Tb4Fe2O9 [P2_1/c] was studied in HSE (remark: 4f levels left out), where its computed least direct gap equals 4.12 eV.